r2SCAN predicts that the point defect Mn_{Ti} in tetragonal Ti2In [I4/mmm, no. 139] (1 in 18) has a substitution energy E_sub of 0.94 eV.